Simulation summary

## Mo (molybdenum) in Im-3m, #229, periodically ordered alloy containing 1 Ge_Mo per 16 Mo lattice sites, neutral Mo15Ge cell of symmetry Pm-3m
DFT (PBEsol) results
average lattice constant a (per host unit cell): 3.125 Å

## W (tungsten) in Im-3m, #229, periodically ordered alloy containing 1 Ti_W per 16 W lattice sites, neutral W15Ti cell of symmetry Pm-3m
DFT (PBEsol) results
average lattice constant a (per host unit cell): 3.150 Å

## AlN (aluminum nitride) in P63mc, #186, periodically ordered alloy containing 1 O_N per 8 N lattice sites, wurtzite structure, neutral Al8N7O cell of symmetry P1
DFT (PBEsol) results
remark: may be of another magnetic state; a metastable form, as the cell has a lower one with no load
average lattice constant a (per host unit cell): 3.117 Å
average lattice parameter c referred to the host unit cell: 5.060 Å
averaged lattice parameter α (host-cell basis): 89.99 deg
mean cell angle β of the host's cell: 90.01 deg

## GaN (gallium nitride) in P63mc, #186, periodically ordered alloy containing 1 Sc_Ga per 8 Ga lattice sites, wurtzite structure, neutral Ga7ScN8 cell of symmetry P3m1
RPBE results
average lattice constant a (per host unit cell): 3.285 Å
average lattice parameter c referred to the host unit cell: 5.311 Å

## Ru (ruthenium) in P63/mmc, #194, periodically ordered alloy containing 1 Ir_Ru per 16 Ru lattice sites, neutral Ru15Ir cell of symmetry P-6m2
DFT (r2SCAN) results
average lattice constant a (per host unit cell): 2.705 Å
average lattice parameter c referred to the host unit cell: 4.268 Å

## Cu in Fm-3m, ordered alloy with Pb on 1 of 16 Cu sites, neutral Cu15Pb cell of symmetry Im-3m
DFT (PBEsol) results
average lattice constant a (per host unit cell): 3.651 Å

## Ge (germanium) in Fd-3m, #227, periodically ordered alloy containing 1 P_Ge per 16 Ge lattice sites, neutral Ge15P cell of symmetry R3m
DFT (r2SCAN) results
average lattice constant a (per host unit cell): 5.682 Å